Computed values

A 2D sheet of InSe (biaxially strained in plane by +2%) was studied in LDA, where its total energy per atom referenced to zero strain equals 6.250 meV atom⁻¹ and its mean in-plane stress (σxx + σyy)/2 (negative in compression) equals 1.401 N/m. Within PET-MAD-S 1.6 (machine-learned potential), monoclinic HfTaMoC3 in C2/c is found to have a ΔEf of -0.62 eV atom⁻¹. cubic CaVO3 in Pm-3m (pressurized to 9 GPa) was studied in PBE+U (remark: doubtful), where its largest single-site spin moment (m_max) equals 1.085 Bohr magnetons. tetragonal MnCo4Ni3 in P-4m2 was studied in PET-OMat-S (machine-learned potential), where its V/N equals 11.1 A^3/atom. Within PBE, orthorhombic Pb2HfTiO6 in Pmm2 (remark: doubtful) is found to have an effective mass of electrons of 1.10 m_e. Within SevenNet-l3i5 (machine-learned potential), monoclinic YScAlN3 in P2_1 (remark: without LO-TO splitting) is found to have a top zone-centre optical mode of 691 1/cm. Within PBEsol, a 2D sheet of Bi2Te3 is found to have an electron affinity χ of 4.46 eV. Within LDA, CuAu-ordered AgInSe2 in P-4m2 (biaxially strained by -1.5% in the (110) plane) is found to have a lowest q = 0 optical phonon frequency ν_opt (minus sign if imaginary) of 29.11 1/cm. Within PBE, tetragonal ordered Ga0.75Al0.25As in P-4m2 (biaxially strained by +1% in the (001) plane) is found to have a total energy per atom referenced to zero strain of 1.543 meV atom⁻¹ and a mean in-plane stress σ∥ (positive = tensile) of 1.030 GPa. orthorhombic HfZrTi2O8 in Pmm2 was studied in r²SCAN (remark: doubtful: it includes the strain energy of another functional's geometry), where its ΔEf equals -3.42 eV atom⁻¹. monoclinic FePt3B4 in Pm was studied in PET-OMat-S (machine-learned potential), where its Hill shear modulus equals 52.35 GPa and its VRH Young's modulus equals 146.5 GPa. Within r²SCAN, 211 MAX phase V2AlC is found to have a cell parameter a of 2.887 Å, a lattice parameter c of 13.12 Å, a density ρ of 4.940 g cm⁻³ and an avg. NN distance rNN of 2.189 Å. Measurements on it find a = 2.91, c = 13.1 Å (MAX phase, single crystal) and a density of 4.81 g/cm³ (polycrystal).